Simulation summary

Calculations on InAl3AsSb3 [Pm] with r2SCAN+D3(BJ) yield a reciprocal of the direction-averaged inverse hole effective mass of 0.168 m_0. With DFT-PBEsol, we obtain for tetragonal ordered MgS₀.₆Se₀.₄ [I-4m2] (remark: doubtful) a reciprocal of the direction-averaged inverse hole effective mass of 1.154 m_0. Calculations on tetragonal HgLi₂Te₂ [I4/mmm] with r2SCAN+D3(BJ) yield a reciprocal of the direction-averaged inverse hole effective mass of 0.465 m_0 and a median optical transition energy E_med of 4.439 eV. Calculations on NaLiSc2Se4 [I-4] with DFT-PBEsol yield a reciprocal of the direction-averaged inverse hole effective mass of 2.850 m_0, a G_Hill of 5.63 GPa, a Young's modulus (Voigt–Reuss–Hill average) of 15.87 GPa, a C11 of 39.93 GPa and a C12 of 25.43 GPa. Calculations on triclinic Lu₃S₈Sc [P1] with vdW-DF2 yield a reciprocal of the direction-averaged inverse hole effective mass of 0.929 m_0. Calculations on monoclinic aluminum arsenate [P2/c] with DFT-r2SCAN (remark: doubtful) yield a reciprocal of the direction-averaged inverse hole effective mass of 1.727 m_0. With DFT-r2SCAN, we obtain for orthorhombic ordered K₀.₅Rb₀.₅MgAgTe₂ [C222] (remark: doubtful) a reciprocal of the direction-averaged inverse hole effective mass of 0.832 m_0. Calculations on tetragonal CaLi₂OSe [P4/mmm] with r2SCAN+D4 yield a reciprocal of the direction-averaged inverse hole effective mass of 0.708 m_0. Calculations on monoclinic Cu₂PbSe₂SiTe₂ [C2] with DFT-r2SCAN yield a reciprocal of the direction-averaged inverse hole effective mass of 0.832 m_0. Calculations on Cd4SSe2Te [I-4] with DFT-PBEsol yield a reciprocal of the direction-averaged inverse hole effective mass of 0.155 m_0, a G_Hill of 15.36 GPa, a Young's modulus (Voigt–Reuss–Hill average) of 41.88 GPa, a C11 of 63.15 GPa, a C12 of 45.07 GPa and a C13 of 44.98 GPa. Calculations on W2SO5 [P4mm] with DFT-PBEsol yield a reciprocal of the direction-averaged inverse hole effective mass of 1.297 m_0, a G_Hill of 38.13 GPa, a Young's modulus (Voigt–Reuss–Hill average) of 90.97 GPa, a highest zone-center phonon frequency of the computed cell of 1039 cm^-1 and a ν_VRH of 0.193. With DFT-PBEsol, we obtain for Cd4S3O [P-43m] a reciprocal of the direction-averaged inverse hole effective mass of 0.156 m_0, a G_Hill of 16.08 GPa, a Young's modulus (Voigt–Reuss–Hill average) of 44.79 GPa, a highest zone-center phonon frequency of the computed cell of 369.3 cm^-1, a CdS–CdO mixing energy (F-43m endmembers as reference) of 38.77 meV per atom and a ν_VRH of 0.393. With DFT-r2SCAN, we obtain for monoclinic Pb₆S₂Se₃Te [Cm] (remark: doubtful) a reciprocal of the direction-averaged inverse hole effective mass of 0.142 m_0. Calculations on tetragonal lithium arsenate [I-42m] with DFT-r2SCAN (remark: doubtful) yield a reciprocal of the direction-averaged inverse hole effective mass of 6.887 m_0. With DFT-PBEsol, we obtain for orthorhombic Mg₂Se₂SiTe₂ [Fmm2] (remark: doubtful) a reciprocal of the direction-averaged inverse hole effective mass of 0.747 m_0. Calculations on rhombohedral Cl₆INa [R-3] with DFT-PBEsol (remark: doubtful) yield a reciprocal of the direction-averaged inverse hole effective mass of 4.614 m_0.